[HSE06] Ru2AlGa3 (space group C2): mean distance from Al to its 10 nearest neighbours = 2.654 Å, mean distance from Ga to its 10 nearest neighbours = 2.655 Å
[r2SCAN] Al2Cu3In3Ni2 (space group Cm): mean distance from Al to its 10 nearest neighbours = 2.720 Å, mean distance from In to its 10 nearest neighbours = 2.778 Å
[r2SCAN] AlCu3In4Ni2 (space group Cm): mean distance from Al to its 10 nearest neighbours = 2.736 Å, mean distance from In to its 10 nearest neighbours = 2.806 Å